When PbFCl-type OSZr(1 0 0) (7.2 Å thick layer) is calculated with DFT-PBE, the electron affinity χ is 4.1 eV.